Relaxed structures from a DFT study of Al substituting for Si at the Σ3 (111)[1-10] symmetric tilt grain boundary in fluorite NiSi2

They can include metastable forms and reference structures, such as a clean host or a free molecule. Learned potentials proposed many of the starting structures, and made any amorphous part.

A slab (AlNi70Si139), relaxed in r2SCAN with the first 14 atoms held:
210
Lattice="9.5214 -3.2983 0 7.6171 6.5966 0 0 0 43.03" pbc="T T F"
Si 1.901 0.006 20.323
Si 5.709 0.006 20.323
Si 9.518 0.006 20.323
Si 13.326 0.006 20.323
Si 7.613 3.304 20.323
Si 11.422 3.304 20.323
Si 15.231 3.304 20.323
Si 1.901 0.006 22.709
Si 5.709 0.006 22.709
Si 9.518 0.006 22.709
Si 13.326 0.006 22.709
Si 7.613 3.304 22.709
Si 11.422 3.304 22.709
Si 15.231 3.304 22.709
Si 1.919 0.014 6.489
Si 5.727 0.014 6.489
Si 9.536 0.014 6.489
Si 13.344 0.014 6.489
Si 7.631 3.312 6.489
Si 11.44 3.312 6.489
Si 15.248 3.312 6.489
Ni 9.534 -2.184 7.196
Ni 3.821 1.115 7.196
Ni 7.63 1.115 7.196
Ni 11.439 1.115 7.196
Ni 5.726 4.413 7.196
Ni 9.534 4.413 7.196
Ni 13.343 4.413 7.196
Si 3.822 -1.083 7.888
Si 7.63 -1.083 7.888
Si 11.439 -1.083 7.888
Si 5.726 2.215 7.888
Si 9.535 2.215 7.888
Si 13.343 2.215 7.888
Si 7.631 5.513 7.888
Si 9.532 -2.187 9.477
Si 3.819 1.111 9.477
Si 7.628 1.111 9.477
Si 11.436 1.111 9.477
Si 5.724 4.409 9.477
Si 9.532 4.409 9.477
Si 13.341 4.409 9.477
Ni 3.819 -1.088 10.259
Ni 7.628 -1.088 10.259
Ni 11.436 -1.088 10.259
Ni 5.723 2.21 10.259
Ni 9.532 2.21 10.259
Ni 13.34 2.21 10.259
Ni 7.628 5.508 10.259
Si 1.914 0.011 11.03
Si 5.722 0.011 11.03
Si 9.531 0.011 11.03
Si 13.339 0.011 11.03
Si 7.627 3.309 11.03
Si 11.435 3.309 11.03
Si 15.244 3.309 11.03
Si 3.813 -1.09 12.583
Si 7.621 -1.09 12.583
Si 11.43 -1.09 12.583
Si 5.717 2.208 12.583
Si 9.525 2.208 12.583
Si 13.334 2.208 12.583
Si 7.621 5.506 12.583
Ni 1.908 0.01 13.362
Ni 5.717 0.01 13.362
Ni 9.525 0.01 13.362
Ni 13.334 0.01 13.362
Ni 7.621 3.308 13.362
Ni 11.43 3.308 13.362
Ni 15.238 3.308 13.362
Si 9.525 -2.189 14.132
Si 3.812 1.109 14.132
Si 7.621 1.109 14.132
Si 11.429 1.109 14.132
Si 5.716 4.408 14.132
Si 9.525 4.408 14.132
Si 13.333 4.408 14.132
Si 1.902 0.007 15.707
Si 5.711 0.007 15.707
Si 9.519 0.007 15.707
Si 13.328 0.007 15.707
Si 7.615 3.305 15.707
Si 11.424 3.305 15.707
Si 15.232 3.305 15.707
Ni 9.519 -2.192 16.435
Ni 3.806 1.106 16.435
Ni 7.614 1.106 16.435
Ni 11.423 1.106 16.435
Ni 5.71 4.405 16.435
Ni 9.519 4.405 16.435
Ni 13.327 4.405 16.435
Si 3.806 -1.091 17.225
Si 7.615 -1.091 17.225
Si 11.423 -1.091 17.225
Si 5.71 2.207 17.225
Si 9.519 2.207 17.225
Si 13.328 2.207 17.225
Si 7.615 5.505 17.225
Si 9.518 -2.196 18.885
Si 3.805 1.102 18.885
Si 7.614 1.102 18.885
Si 11.422 1.103 18.885
Si 5.709 4.401 18.885
Si 9.518 4.401 18.885
Si 13.327 4.401 18.885
Ni 13.327 2.202 19.45
Ni 3.806 -1.096 19.45
Ni 7.614 -1.096 19.45
Ni 11.423 -1.096 19.45
Ni 5.71 2.202 19.45
Ni 9.518 2.202 19.45
Ni 7.614 5.501 19.45
Ni 3.805 -1.095 23.582
Ni 7.614 -1.096 23.582
Ni 11.422 -1.095 23.582
Ni 5.709 2.203 23.582
Ni 9.518 2.203 23.582
Ni 13.327 2.203 23.582
Ni 7.614 5.501 23.582
Si 9.518 -2.196 24.147
Si 3.804 1.103 24.147
Si 7.613 1.103 24.145
Si 11.422 1.103 24.147
Si 5.709 4.401 24.146
Si 9.518 4.401 24.147
Si 13.326 4.401 24.146
Si 3.802 -1.089 25.807
Si 7.611 -1.09 25.808
Si 11.419 -1.09 25.808
Si 5.706 2.209 25.808
Si 9.516 2.209 25.808
Si 13.323 2.209 25.808
Si 7.611 5.507 25.807
Ni 9.515 -2.191 26.598
Ni 3.801 1.108 26.598
Ni 7.61 1.109 26.594
Ni 11.419 1.109 26.598
Ni 5.706 4.407 26.597
Ni 9.515 4.408 26.598
Ni 13.323 4.407 26.597
Si 1.898 0.009 27.327
Si 5.707 0.01 27.323
Si 9.515 0.009 27.323
Si 13.323 0.009 27.325
Si 7.611 3.308 27.323
Si 11.419 3.308 27.325
Si 15.228 3.307 27.325
Si 9.518 -2.188 28.901
Si 3.804 1.112 28.901
Si 7.614 1.111 28.897
Si 11.423 1.11 28.901
Si 5.711 4.411 28.9
Si 9.519 4.411 28.901
Si 13.325 4.41 28.9
Ni 1.901 0.012 29.675
Ni 5.709 0.013 29.666
Ni 9.518 0.011 29.667
Ni 13.329 0.013 29.67
Ni 7.616 3.311 29.666
Ni 11.422 3.309 29.67
Ni 15.23 3.311 29.67
Si 3.807 -1.089 30.449
Si 7.613 -1.087 30.448
Si 11.423 -1.087 30.449
Si 5.712 2.21 30.448
Si 9.518 2.208 30.448
Si 7.613 5.508 30.449
Si 13.327 2.21 30.451
Si 1.905 0.013 32.011
Si 5.711 0.014 32
Si 9.523 0.01 32
Si 13.332 0.014 32.003
Si 7.621 3.313 31.999
Si 11.427 3.311 32.003
Si 15.234 3.313 32.003
Ni 3.813 -1.088 32.769
Ni 7.616 -1.084 32.767
Ni 11.428 -1.082 32.769
Ni 5.718 2.214 32.767
Ni 9.523 2.208 32.767
Ni 13.332 2.212 32.772
Ni 7.615 5.509 32.769
Si 9.526 -2.187 33.557
Si 3.808 1.111 33.557
Si 7.619 1.113 33.562
Si 11.428 1.108 33.561
Si 5.718 4.414 33.561
Si 9.523 4.414 33.557
Si 13.327 4.412 33.561
Si 7.603 -1.072 35.137
Si 5.732 2.229 35.136
Si 9.526 2.199 35.137
Si 13.333 2.218 35.141
Si 3.807 -1.082 35.158
Si 11.432 -1.084 35.157
Si 7.622 5.521 35.158
Ni 9.489 -2.156 35.821
Ni 3.851 1.135 35.821
Ni 7.62 1.118 35.849
Ni 11.434 1.117 35.841
Ni 5.714 4.421 35.841
Ni 9.52 4.373 35.822
Ni 13.329 4.411 35.841
Si 5.712 0.013 36.543
Si 9.53 0.015 36.543
Si 13.333 0.012 36.54
Si 7.619 3.32 36.543
Si 11.426 3.318 36.541
Si 15.242 3.316 36.54
Al 1.908 0.018 36.623
